Simulation summary

Calculations on CdOsH₆ [R3̄, #148] with r2SCAN yield a mass density of 7.792 g/cm^3, a mean nearest-neighbour (NN) spacing of 1.748 Å, a lattice parameter a of 4.199 Å, a lattice parameter c of 12.92 Å and a mean distance between the H site and its first-shell neighbors of 1.709 Å.

Calculations on TiSeO [P3₁, #144] with r2SCAN yield a mass density of 3.284 g/cm^3, a mean nearest-neighbour (NN) spacing of 2.000 Å, a lattice parameter a of 6.202 Å, a lattice parameter c of 6.504 Å and a mean distance between the titanium site and the 2 closest atoms of 1.805 Å.